Within DFT-PBEsol, Cd₅MgS₅Se (space group #157) is found to have an enthalpy of formation of -0.75 eV atom⁻¹.
Hf₃C₂ (space group #160) was studied in PET-OMAD-S (machine-learned potential), where its enthalpy of formation equals -0.82 eV atom⁻¹.
Within rev-vdW-DF2, MgGeO₂ (space group #99) is found to have an enthalpy of formation of -1.82 eV atom⁻¹.
CsGdCdTe₃ (space group #63) was studied in PBE+U, where its enthalpy of formation equals -1.30 eV atom⁻¹.
Hf₅CN₄ (space group #166) was studied in DFT-PBEsol (remark: doubtful: it includes the strain energy of another functional's geometry), where its enthalpy of formation equals -1.78 eV atom⁻¹.
Within DFT-r2SCAN, 21R-SiC (space group R3m) is found to have an enthalpy of formation of 0.49 eV atom⁻¹. When SiC (β, cubic, F-43m) is measured, the formation enthalpy is -65.3 kJ/mol, or -0.338 eV/atom (298 K).
Sn₂C₃Si₃ (space group #156) was studied in MACE-MPA-0 (machine-learned potential), where its enthalpy of formation equals 0.33 eV atom⁻¹.
Within DFT (LDA), NbMo₂S₃Se₃ (space group #156) (remark: doubtful: it includes the strain energy of another functional's geometry) is found to have an enthalpy of formation of -0.95 eV atom⁻¹.
InAuSb₂ (space group #115) was studied in SevenNet-l3i5 (machine-learned potential), where its enthalpy of formation equals -0.02 eV atom⁻¹.
Within DFT (LDA), In₂GaAlN₄ (space group #1) (P1 configuration, 56% heteroatomic pairs) (remark: doubtful: it includes the strain energy of another functional's geometry) is found to have an enthalpy of formation of -0.60 eV atom⁻¹.
Within DFT-r2SCAN, Na₂SnCSiO₇ (space group #11) (remark: doubtful: it includes the strain energy of another functional's geometry) is found to have an enthalpy of formation of -2.18 eV atom⁻¹.
CuIn₂ (space group #12) was studied in PET-MAD-S 1.6 (machine-learned potential), where its enthalpy of formation equals 0.08 eV atom⁻¹.